Calculated properties

PBEsol on r2SCAN+rVV10 geometries predicts that an unsupported (101) nanosheet comprising 6 cationic layers of t-ZrO2 (P42/nmc) (indexed on a 3.6 × 3.6 × 5.2 Å cell, bare, doped with 1 Ge for Zr per 45 Å² cell, dopants in the outermost cation layer) (remark: the same calculation in r2SCAN+rVV10 missed its lab check) has a segregation energy from the film's middle (negative if favorable) of 0.019 eV per Ge.